DFT results

| Formula | Space group | Method | Specific heat at constant volume at 298 K [kJ/(kg K)] |
|---|---|---|---|
| Sr3P4 | Fdd2 | r²SCAN+rVV10 | 0.417 |